Computed values

r²SCAN+rVV10 with HSE06 band edges gives Pd(001) bonded to InTaO4(−111) an electron Schottky barrier of 2.43 eV. r²SCAN with HSE06 band edges predicts that the interface between Er3Si5 and Si(111), with C segregated at the interface (remark: this method failed its lab check; 4f levels left out) has an electron Schottky barrier of 0.24 eV and a hole Schottky barrier of 0.88 eV. r²SCAN with HSE06 band edges gives the interface between Mo3Si and Ge(100) an electron Schottky barrier of 0.46 eV and a hole Schottky barrier of 0.19 eV. r²SCAN+rVV10 with HSE06 band edges gives CoAl(110) bonded to ThO2(110) an electron Schottky barrier of 3.16 eV. r²SCAN with HSE06 band edges gives the interface between Ba and BP(001) (remark: this method failed a lab check: a barrier's change between two contacts on one III–V crystal; this method failed a lab check: a barrier's change between two nitrides or other such compounds on Si or Ge) an electron Schottky barrier of 1.16 eV and a hole Schottky barrier of 0.79 eV. r²SCAN+rVV10 with HSE06 band edges predicts that orthorhombic Sb2S3(100) with a cubic Pt(110) overlayer (remark: this method failed a lab check: a barrier's change between two metals on one substrate) has an electron Schottky barrier of 1.07 eV and a hole Schottky barrier of 0.72 eV. When Pt on Sb2S3 is measured, the Schottky barrier for electrons is 0.59 eV (n-type, chemically deposited polycrystalline film, measured at 1 MHz). r²SCAN with HSE06 band edges gives Au on diamond(110) (remark: this method failed its lab check) an electron Schottky barrier of 3.71 eV and a hole Schottky barrier of 1.58 eV. Measurements on Au on C (diamond) find a Schottky barrier for holes of 1.71 eV (300 K). r²SCAN with HSE06 band edges gives the interface between Ni2In and CdSe(10-10) (remark: this method failed its lab check) an electron Schottky barrier of -0.03 eV and a hole Schottky barrier of 1.45 eV. r²SCAN with HSE06 band edges predicts that the interface between YCu2 and AlP(001) (remark: this method failed its lab check) has an electron Schottky barrier of 0.07 eV and a hole Schottky barrier of 2.19 eV. r²SCAN+rVV10 with HSE06 band edges gives tetragonal ZnSnSb2(110) with a tetragonal TaRu(101) overlayer (remark: this method failed a lab check: a barrier's change between two metals on one substrate) an electron Schottky barrier of 0.19 eV and a hole Schottky barrier of 0.17 eV. r²SCAN+rVV10 with HSE06 band edges predicts that SiC(110) (F-43m) with a cubic K(110) overlayer (remark: this method failed a lab check: a barrier's change between two metals on one substrate) has an electron Schottky barrier of 0.03 eV and a hole Schottky barrier of 2.19 eV. r²SCAN with hybrid band edges gives Ta2O5 on top of SiGe3 (remark: a learned potential made the glass; this method failed its lab check) a barrier height for electrons going from the semiconductor to the insulator of 1.338 eV and a barrier height for holes going from the semiconductor to the insulator of 3.524 eV. r²SCAN with HSE06 band edges predicts that the interface between RhBi2 and Si(100) (remark: this method failed its lab check) has an electron Schottky barrier of 0.66 eV and a hole Schottky barrier of 0.46 eV. r²SCAN+rVV10 with HSE06 band edges predicts that P4/mmm NbRu(101) on F-43m ZnTe(100) (remark: this method failed a lab check: a barrier's change between two metals on one substrate) has an electron Schottky barrier of 0.68 eV and a hole Schottky barrier of 1.35 eV. r²SCAN+rVV10 with HSE06 band edges gives rhombohedral BaTiO3(11-20) with a tetragonal Ba2Nb5O9(001) overlayer (remark: this method failed a lab check: a barrier's change between two metals on one substrate) an electron Schottky barrier of 0.24 eV and a hole Schottky barrier of 3.42 eV. r²SCAN with HSE06 band edges gives the interface between HfZn2 and CdS(000-1) (remark: this method failed its lab check) an electron Schottky barrier of 0.44 eV and a hole Schottky barrier of 1.72 eV.